Computed values

compound  space group  method  ε(0)
orthorhombic Gd2TiO5  Pnma  r²SCAN+U, with HSE06's ε∞  15.4
trigonal Ca2MgO3  P-3m1  r²SCAN0  12.7
PbPr2Se4  I-42d  r²SCAN+rVV10  41.9
tetragonal FeVSbO6  P42nm  r²SCAN+U, with HSE06's ε∞  34.5
rhombohedral magnesium zirconate  R-3  hybrid DFT (HSE06)  15.1
orthorhombic BaMg2S3  Cmcm  r²SCAN+rVV10  13.4
Sr3VO6  Cmc21  r²SCAN, with HSE06's ε∞  10.8
monoclinic barium digermanate  P21/c  r²SCANh  9.4
Al4SnS8  R3m  HSEsol  11.0
triclinic Mg2VWO6  P1  r²SCAN+U+rVV10, with HSE06's ε∞  17.5
cubic Zn2Ge3O8  P4332  r²SCAN0  8.9
monoclinic La3InTe6  P21/m  r²SCAN+rVV10  28.3
monoclinic SrFeSbO5  C2/c  r²SCAN, with HSE06's ε∞  11.5
nordenskiöldine (CaSn(BO3)2)  -  hybrid DFT (HSE06)  8.4
Li8TaO6  P-1  r²SCAN, with HSE06's ε∞  12.4
Zn3PBr3  Pm  HSEsol  7.9